Calculated properties

anatase titanium dioxide, fluorine interstitial by DD-RSH-CAM (remark: the guest may have taken a host atom's site) → nearest-neighbour distance dNN of F (neighbour: Ti), charge +3 2.05 Å, nearest-neighbour distance dNN of F (neighbour: Ti), charge +2 2.05 Å, nearest-neighbour distance dNN of F (neighbour: Ti), charge +1 2.06 Å
tetragonal BaTiO3 [P4mm], interstitial F by HSE06 (remark: the perfect host is probably unstable at 0 K) → nearest-neighbour distance dNN of F (neighbour: Ti), charge +1 2.09 Å, nearest-neighbour distance dNN of F (neighbour: Ti), charge -1 1.95 Å
Pb2ZrTiO6 [R3m], F on O's site, on the 9b site with 1 Ti + 1 Zr neighbours at a mean 2.05 Å by HSE06 → nearest-neighbour distance dNN of F (neighbour: Ti), charge +1 2.11 Å, magnitude of the F displacement from its lattice site for defect charge +1 0.07 Å, nearest-neighbour distance dNN of F (neighbour: Ti), charge 0 2.09 Å, magnitude of the F displacement from its lattice site for defect charge 0 0.13 Å